- K2PbBi2 (C2/m): r²SCAN+rVV10 formation energy -0.40 eV per atom
- C3H8INO2 (P2_1/c): r²SCAN+rVV10 formation energy -0.51 eV per atom